* tetragonal Fr$_{4}$OCl$_{2}$ (space group I4/mmm): r²SCAN+D3(BJ) computed widest gap near the Fermi level 0.450 eV, computed gap between filled and empty levels 0.450 eV
* rhombohedral AlGa$_{2}$BAs$_{4}$ (space group R3m): LDA (remark: doubtful: it includes the strain energy of another functional's geometry) formation energy -0.1 eV per atom